crystal; system; functional; remark; result
CH₃C(C)CHCC adsorbed on O-precovered Ru(0001) with 11.8 O atoms per nm²; 1.02 nm² surface supercell; optB88-vdW//rev-vdW-DF2; the same calculation in rev-vdW-DF2 missed its lab check on clean surfaces; "reaction energy of formation from gaseous CH₄ and gaseous H₂ 7.83 eV; weakening of adsorption relative to the clean surface (positive if weaker) 2.18 eV"
gas-phase reaction MoOCl2 → MoOCl + Cl; -; RPBE//PBE0-D3(BJ); -; enthalpy of reaction at 298 K 414.9 kJ/mol
hydroxylated monoclinic HfO2(-111), with 2.3 terminal OH and 2.3 bridging OH per nm²; "band of the skeletal bend at CH bonded to two C (mixed with the skeletal bend at C bonded to two C and N; the 3rd highest in wavenumber of 3 such; one mode per cell) at the reacting site after the step OH* + aniline → NHPh* + H2O, 1.3 nm² cell"; rev-vdW-DF2; "such values missed their lab check in r2SCAN+rVV10; the product may have lower forms"; harm. freq. 409 cm⁻¹
AlHI(ads) → AlI(ads) + H(ads) on Al-terminated Al₃Ta(110); -; RPBE//rev-vdW-DF2; the top lies below the separated reactants or products; reaction barrier measured from the adsorbed reactant 0.46 eV
Mo(110), with half a layer of O in threefold hollows (2×1); full inhibitor layer of (dimethylamino)trimethylsilane (bound by SiMe3(NMe2) → SiC3H9* + C2H6N*), 1.82 nm² cell, 1.1 molecules per nm²; RPBE//r²SCAN+rVV10; "r2SCAN+rVV10 missed its lab check on layers' densities and losses; sensitive to the site"; "mean per-molecule reaction energy (ΔE) -0.03 eV; reaction energy for re-adsorption of the most weakly bound molecule 0.04 eV"
cerium-doped ZrO₂ in the polar Pca2_1 phase, Ce on 6.25% of cation sites; film orientation (111), biaxial strain -1%, one Zr₃₀Ce₂O₆₄ SQS, switching path: uniform, via Pbcm, oxygen through the cation planes; HSE06 on r²SCAN+rVV10 geometries; not checked against measurements; ferroelectric switching energy barrier 158.2 meV per formula unit
gas-phase dissociation AlMe2(SMe)⁺ → AlMe(SMe)⁺ + CH3; -; ωB97M-V//ωB97X-D3(BJ); not checked against measurements; dissociation energy D_0 1.40 eV
hydrogenated amorphous silicon carbonitride (SiCN:H) with 39% H (modelled as Si36N22C28H54); reaction Si-C + NH3 → Si-NH2 + H-C of one molecule with one Si-C bond, at one 1.85 Å bond picked as typical, with the attacked Si bonded to 1 N and 3 C, and the leaving C to 1 H and 3 Si at angles of 104°, 111° and 116° to the bond; rev-vdW-DF2 on r²SCAN+rVV10 geometries; "barely checked against measurements; the glass is a bond-switching model; probably about 0.2 eV too low, to judge by coupled cluster on molecules"; "transition-state energy relative to the gas-phase molecule and pristine glass 3.22 eV; activation energy E_a from the lowest-energy pre-reaction state at the bond 3.60 eV"